Calculated properties

Crystal, Symmetry, Theory, Crystallographic density Dx [g cm⁻³], Energy above the lowest-energy combination of other phases [meV/atom], Cohesive energy Ec [eV atom⁻¹], experiment
Ba3GeO5, #140, PBE, 5.86, 8, 5.26, Ba3GeO5 (tetragonal): density = 5.79 g/cm³